Computed values

tetragonal Al3Ru2 in I4/mmm, Ni impurity, chemical potentials bounded by the elemental phases or spontaneous vacancy formation, competing compounds not considered by optB86b-vdW on r2SCAN geometries (remark: the same calculation in r2SCAN missed its lab check; this route is in doubt) -> equilibrium Ea for Ru-vacancy-assisted diffusion from the ground-state site, Ru-rich 5.31 eV, Q (V_Al mechanism, equilibrium, Ru-rich, from the most stable site) 2.75 eV, Q (V_Ru mechanism, equilibrium, Al-rich, from the most stable site) 3.64 eV, equilibrium Ea for Al-vacancy-assisted diffusion from the ground-state site, Al-rich 6.65 eV